First-principles data

PBE+D3(BJ) run on ordered SnTe0.5SSe0.5 [No. 8] (remark: doubtful: the cell and its end members may not have kept one structure) finished: mixing energy relative to Sn2S3Se and Sn2Te3Se in the Cm structure = 27.88 meV per atom